Simulation summary

- HfSnO₄ (Pnc2, no. 30): r²SCAN mean separation ⟨d⟩ between hafnium and its 6 closest neighbors 2.096 Å
- MnAu₅ (Cmmm, no. 65), using the MnPd₅ cell parameters: MVS density of states within about 0.2 eV of the Fermi energy 0.307 states/eV per atom, spin polarisation near the Fermi level -19.54 %, largest atomic spin magnetic moment 4.153 Bohr magnetons
- RaSrBr₄ (R-3m, no. 166), +3% biaxial strain in (0001), no Poisson relaxation: PBEsol softest optical mode frequency at q = 0 (negative if unstable) 39.39 1/cm, average high-frequency dielectric constant 3.276, isotropically averaged refractive index n(λ → ∞) 1.810, birefringence (ne − no) -0.002
- Hf₂SnS₂Se₄ (P3m1, no. 156): HISS calculated bandgap energy 1.35 eV
- WPt₂Cu (Pmmm, no. 47): PBEsol electron-phonon resistivity at 300 K 12.7 μΩ-cm
- Ba₂CoZnN (P4/mmm, no. 123): PBEsol C33 242.9 GPa, C44 22.97 GPa, ν_VRH 0.285, longitudinal sound velocity vl (polycrystalline) 4.085 km/s, aggregate shear-wave velocity VS 2.239 km/s, Debye characteristic temperature from elastic data 262.5 K
- Ba3Fe2PbO9 (P-3m1): PET-OMat-S (machine-learned potential) (remark: not the ground state) Hill-averaged shear modulus GH 66.41 GPa, VRH Young's modulus 164.6 GPa, C11 196.2 GPa, C12 61.97 GPa, C13 58.37 GPa, C33 198.0 GPa
- MgCdHg₄Te₆ (P3m1, no. 156): SevenNet-0 (machine-learned potential) (remark: without LO-TO splitting) top zone-centre optical mode 235 1/cm
- HfPdAgGa (F-43m, no. 216): PET-OMat-S (machine-learned potential) softest optical mode frequency at q = 0 (negative if unstable) 98.96 1/cm
- Ag₂NbAsO₆ (P-1, no. 2): SevenNet-l3i5 (machine-learned potential) bulk modulus B0 51 GPa
- ZrNb₂N (P4/nmm, no. 129): MS-B86bl density of states within about 0.2 eV of the Fermi energy 0.691 states/eV per atom
- Hf3Sc3Ru4Ga2 (I4/mmm): WC density of states within about 0.4 eV of the Fermi energy 0.344 states/eV per atom
- Sn₂PtS₃Se₃ (P3m1, no. 156): rVV10 softest optical mode frequency at q = 0 (negative if unstable) 22.64 1/cm
- ZrSc₂Pt₃Pd₃In₃ (Imm2, no. 44): PBEsol aggregate shear-wave velocity VS 1.825 km/s, Debye characteristic temperature from elastic data 237.5 K
- LuAlBr₆ (C2, no. 5): HSE06+D3 ρ_calc 4.461 g/cm^3, average nearest-neighbor distance ⟨dNN⟩ 2.541 Å, unit-cell parameter a 6.720 Å, b-axis lattice constant 11.64 Å, c 6.850 Å, β (conventional cell) 108.8 degrees
- Hf6CO2 (P-31m): PBEsol (remark: without LO-TO splitting) top zone-centre optical mode 598 1/cm
- ScZn3AlO6 (R3m): r2SCAN+D3(BJ)-ATM volume 11.1 Å³ per atom
- ZrNiCu₄ (F-43m, no. 216): LDA density of states within about 0.2 eV of the Fermi energy 0.433 states/eV per atom
- ordered Sn₀.₅Si₀.₅O₂ (P6₃, no. 173): r²SCAN (remark: doubtful: the cell and its end members may not have kept one structure) energy of mixing ΔE_mix (reference states: SiO₂ and SnO₂, both in space group P6322) 7.058 meV per atom
- Li₂PdSb (F-43m, no. 216): HSEsol density of states within about 0.2 eV of the Fermi energy 0.260 states/eV per atom, mean Fermi velocity ⟨vF⟩ 9.618 10⁵ m/s
- Pb2SnSSe2 (P-3m1): r²SCAN calculated smallest valence-to-conduction band gap at the same k-point 0.284 eV
- MgMoO₄ (I4₁/a, no. 88): r²SCAN (remark: doubtful) harmonic mean of the directional hole effective masses 1.795 m_0
- Ca2MgNBi (P4/mmm), on the lattice of Ca2MgNSb: optPBE-vdW softest optical mode frequency at q = 0 (negative if unstable) 83.98 1/cm
- In₄Pd₄BiSb₃ (P-43m, no. 215): PBEsol volume 22.6 Å³ per atom
- Cd₂SnSiP₄ (I-42m, no. 121), using the Cd₂SnSiAs₄ cell parameters: PBEsol softest optical mode frequency at q = 0 (negative if unstable) 63.15 1/cm
- YPt₄CuGa₂ (P4/mmm, no. 123), using the YRh₄CuGa₂ cell parameters: AM05 density of states within about 0.2 eV of the Fermi energy 0.542 states/eV per atom
- Zr₃N₄ (Fd-3m, no. 227): HSE06 calculated smallest valence-to-conduction band gap at the same k-point 1.778 eV; vs experimental value: Zr3N4 (cubic (c-Zr3N4), I-43d): band gap 1.6 eV
- Zr3Pt4Sb4 (I-42m): PET-OMAD-S (machine-learned potential) E_f -0.87 eV atom⁻¹
- CsCu₂BiCl₆ (R-3, no. 148), -2% axial strain in the [0001] direction: PBEsol softest optical mode frequency at q = 0 (negative if unstable) 23.51 1/cm, average high-frequency dielectric constant 3.682, isotropically averaged refractive index n(λ → ∞) 1.919, birefringence (ne − no) -0.375
- Sn3HfO8 (P-4m2), at 2.5 GPa: HSE06 calculated smallest valence-to-conduction band gap at the same k-point 4.410 eV
- Al₃BP₃Sb (P3m1, no. 156), at p = 2 GPa: HSE06 calculated bandgap energy 0.00 eV
- Ba₃CaAg₄Sn₄ (C2, no. 5): BLYP (remark: doubtful: it includes the strain energy of another functional's geometry) energy of mixing ΔE_mix (reference states: BaAgSn and CaAgSn, both in space group Imm2) 11.69 meV per atom